Calculated properties

the aqueous equilibrium [Co(NH3)3(H2O)3]³⁺ + NH3 ⇌ [Co(NH3)4(H2O)2]³⁺ + H2O; ωB97M-V/SMD//B3LYP-D4 with no outer waters (remark: this method missed its lab check; the method's mean absolute error on like measurements is 8.1 log units; a species may have a lower form); log10 of the binding constant at 25 °C 8.7; standard Gibbs energy of reaction at 25 °C -49.5 kJ/mol
aqueous equilibrium [Fe(C2O4)2(H2O)2]⁻ + C2O4²⁻ ⇌ [Fe(C2O4)3]³⁻ + 2 H2O, ligand, in any protonation state: oxalate; ωB97M-V/C-PCM//B3LYP-D4 with no outer waters (remark: the same calculation in ωB97M-V/SMD missed its lab check); log10 of the binding constant at 25 °C 20.4
the aqueous equilibrium [Au(H2O)2]⁺ + C2H3N3 ⇌ [Au(C2H3N3)(H2O)]⁺ + H2O, ligand, in any protonation state: 1,2,4-triazole; r²SCAN-D4/SMD//B3LYP-D4 with 12 explicit outer waters (remark: the same calculation in ωB97M-V/SMD missed its lab check; the method's mean absolute error on like measurements is 1.9 log units); log10 of the binding constant at 25 °C 7.6
reaction of [Ni(H2O)6]²⁺ with C2H6O7P2²⁻ in water to give [Ni(C2H6O7P2)(H2O)4] and 2 H2O, ligand, in any protonation state: 1-hydroxyethane-1,1-diphosphonate; r²SCAN-D4/SMD//B3LYP-D4 with no outer waters (remark: the same calculation in ωB97M-V/SMD missed its lab check; the method's mean absolute error on like measurements is 8.8 log units); log10 of the binding constant at 25 °C 16.2
the aqueous equilibrium [Ru(H2O)6]³⁺ + C3H6NO3⁻ ⇌ [Ru(C3H6NO3)(H2O)4]²⁺ + 2 H2O, ligand, in any protonation state: L-serinate; PBE0-D3(BJ)/SMD//B3LYP-D4 with no outer waters (remark: the same calculation in ωB97M-V/SMD missed its lab check; the method's mean absolute error on like measurements is 8.8 log units); log10 of the binding constant at 25 °C 32.2
[Zn(H2O)6]²⁺ + C6H4NO2⁻ = [Zn(C6H4NO2)(H2O)4]⁺ + 2 H2O (aqueous), ligand, in any protonation state: picolinate; LC-ωPBE-D3(BJ)/SMD//B3LYP-D4 with no outer waters (remark: the same calculation in ωB97M-V/SMD missed its lab check; the method's mean absolute error on like measurements is 8.8 log units); log10 of the binding constant at 25 °C 13.1
aqueous complexation of [Pb(H2O)6]²⁺ by C2H7NO yielding [Pb(C2H7NO)(H2O)4]²⁺ + 2 H2O, ligand, in any protonation state: ethanolamine; ωB97M-V/C-PCM//B3LYP-D4 with no outer waters (remark: the same calculation in ωB97M-V/SMD missed its lab check); log10 of the binding constant at 25 °C 8.7
aqueous complexation of [Pb(H2O)6]²⁺ by C6H5N3 yielding [Pb(C6H5N3)(H2O)4]²⁺ + 2 H2O, ligand, in any protonation state: benzotriazole; ωB97M-V/C-PCM//B3LYP-D4 with no outer waters (remark: the same calculation in ωB97M-V/SMD missed its lab check); log10 of the binding constant at 25 °C -1.9
[Ni(H2O)6]²⁺ + H2NSO3⁻ = [Ni(H2NSO3)(H2O)5]⁺ + H2O (aqueous), ligand, in any protonation state: sulfamate; r²SCAN-D4/SMD//B3LYP-D4 with no outer waters (remark: the same calculation in ωB97M-V/SMD missed its lab check; the method's mean absolute error on like measurements is 8.8 log units; a structure keeps a stray imaginary mode); log10 of the binding constant at 25 °C 4.9
reaction [Ga(H2O)6]³⁺ + SO3²⁻ ⇌ [Ga(SO3)(H2O)5]⁺ + H2O in aqueous solution, ligand, in any protonation state: sulfite; ωB97M-V/SMD//B3LYP-D4 with 12 explicit outer waters (remark: this method missed its lab check; the method's mean absolute error on like measurements is 1.8 log units); log10 of the binding constant at 25 °C 9.3; standard Gibbs energy of reaction at 25 °C -53.3 kJ/mol
[Ni(H2O)6]²⁺ + C5H10NO2S⁻ = [Ni(C5H10NO2S)(H2O)3]⁺ + 3 H2O (aqueous), ligand, in any protonation state: L-methioninate; ωB97M-V/C-PCM//B3LYP-D4 with no outer waters (remark: the same calculation in ωB97M-V/SMD missed its lab check); log10 of the binding constant at 25 °C 21.7
the aqueous equilibrium [Pd(NH3)3(H2O)]²⁺ + NH3 ⇌ [Pd(NH3)4]²⁺ + H2O; ωB97M-V/SMD//B3LYP-D4 with 12 explicit outer waters (remark: this method missed its lab check; the method's mean absolute error on like measurements is 1.8 log units; a structure keeps a stray imaginary mode); log10 of the binding constant at 25 °C 6.9; standard Gibbs energy of reaction at 25 °C -39.6 kJ/mol